Simulation summary

At the r²SCAN+rVV10 level, CuZn (110) on a VC (110) substrate shows an interfacial separation of 2.00 Å. According to r²SCAN+rVV10, Al (111) on a corundum-structured Al2O3 (01−12) substrate has an interfacial separation of 2.00 Å. According to r²SCAN+rVV10, Pt (111) on a Sn-terminated Ti2SnC (0001) substrate has an interfacial separation of 2.28 Å. At the r²SCAN+rVV10 level, Pt (111) on a polar orthorhombic hafnia-structured ZrO2 (110) substrate shows an interfacial separation of 2.12 Å. According to r²SCAN+rVV10, Cr(110) on ZrO2(001) (tetragonal zirconia structure) has an interfacial separation of 1.63 Å. At the r²SCAN+rVV10 level, Zn(0001) on CaSnO3(001) (orthorhombic perovskite structure) shows an interfacial separation of 2.30 Å. According to r²SCAN+rVV10, Pt (111) on a tungsten carbide-structured TaN (10−10) substrate has an interfacial separation of 1.99 Å. At the r²SCAN+rVV10 level, Rh (111) on a Si-terminated La2SiO5 (010) substrate shows an interfacial separation of 1.97 Å. According to r²SCAN+rVV10, Bi(0001) on CeO2(110) (fluorite structure) has an interfacial separation of 2.44 Å. According to r²SCAN+rVV10, CoAl (110) on a NaF (110) substrate has an interfacial separation of 2.31 Å. According to r²SCAN+rVV10, Ni (001) on a Ti-terminated Ti2AlN (0001) substrate has an interfacial separation of 1.97 Å. According to r²SCAN+rVV10, Nb (110) on a Si-terminated Ti3SiC2 (0001) substrate has an interfacial separation of 1.99 Å. At the r²SCAN+rVV10 level, Co(0001) on ReO3(110) (rhenium trioxide structure) shows an interfacial separation of 1.15 Å. According to r²SCAN+rVV10, Pd(111) on Mo2N(101) (anti-anatase structure) has an interfacial separation of 1.86 Å. According to r²SCAN+rVV10, Cd (0001) on a zinc blende-structured SiC (110) substrate has an interfacial separation of 2.22 Å. At the r²SCAN+rVV10 level, Ta (110) on a Ni2B (101) substrate shows an interfacial separation of 1.85 Å. According to r²SCAN+rVV10, La (111) on a NiSi (210) substrate has an interfacial separation of 1.66 Å. According to r²SCAN+rVV10, Ag(001) on NaTaO3(010) (orthorhombic perovskite structure) has an interfacial separation of 2.22 Å. According to r²SCAN+rVV10, Ni(111) on Ta-ended Ta2N(10−11) (ε-Fe2N structure) has an interfacial separation of 1.50 Å. According to r²SCAN+rVV10, Nb (110) on a BaO-terminated BaTiO3 (001) substrate (remark: the interface didn't stay intact) has an interfacial separation of 2.30 Å. At the r²SCAN+rVV10 level, Rh (001) on a diamond-structured C (110) substrate shows an interfacial separation of 1.84 Å. According to r²SCAN+rVV10, Ir(111) on ZrN(110) (rock salt structure) has an interfacial separation of 2.22 Å. At the r²SCAN+rVV10 level, Ce (111) on a LiYF4 (112) substrate shows an interfacial separation of 2.03 Å. According to r²SCAN+rVV10, CuZn (110) on a ZnWO4 (010) substrate has an interfacial separation of 2.21 Å.